Computed values

According to HISS, an O vacancy with added 2 H near the interface of orthorhombic Hf0.5Zr0.5O2(100) on amorphous Al2O3 (0.0 Å into the amorphous Al2O3 from interface 1) (remark: one site in one model; the glass itself may hold the carrier; the same calculation in HSE06 missed its lab check) has an ε(0/-2) above the valence band of orthorhombic-phase Hf₀.₅Zr₀.₅O₂ of 5.99 eV.